Calculated properties

formula; theory; remark; activation energy for Ir self-interstitial migration along [310] [eV]; activation energy for Ir self-interstitial migration along [-130] [eV]
Ir self-diffusion along the Σ5 (001) twist grain boundary in fcc Ir; RPBE; "the same calculation in r2SCAN missed its lab check; may depend on the cell's width"; 0.78; 0.78